Computed values

Crystal & Space group & Case & Method & Formation energy with Fermi level at valence band top (charge +2) [eV] & Formation energy with Fermi level at valence band top (charge 0) [eV] & Formation energy with Fermi level at valence band top (charge -1) [eV] & Formation energy with Fermi level at valence band top (charge -2) [eV] \\
\hline
CdZnTe$_{2}$ & P$\bar{4}$m2, #115 & zinc vacancy (V$_{\mathrm{Zn}}$), in the growth that favours it most & r²SCAN+rVV10 with HSE06 band edges & 1.85 & 1.83 & 1.87 & 2.47 \\